First-principles data

tetragonal Sn3Mg5K2 (space group #139), holes in the valence band by HSE06 + spin-orbit coupling → absolute Seebeck coefficient S(T = 600 K) at doping level N = 1e+20 cm⁻³ -7 μV K⁻¹
Ni9AlSn2 (space group P4/mmm) by r²SCAN + spin-orbit coupling → magnetic anisotropy constant K 0.086 MJ/m³, magnetocrystalline anisotropy energy 0.015 meV per magnetic atom